Simulation summary

nitrogen diffusion from below toward the Mo(100) surface, the most weakly bound atom of an adsorbed layer of 5.0 N atoms/nm² (4 per cell), with the others left on the surface, from its most stable site up to 2.15 Å deep to that on the surface | BEEF-vdW + harmonic transition-state theory on rescaled rev-vdW-DF2 geometries and vibrations (remark: not checked against measurements) | rate constant at 200 °C expressed as log₁₀(k/s⁻¹) 12.2 | rate constant at 300 °C expressed as log₁₀(k/s⁻¹) 12.4 | rate constant at 400 °C expressed as log₁₀(k/s⁻¹) 12.5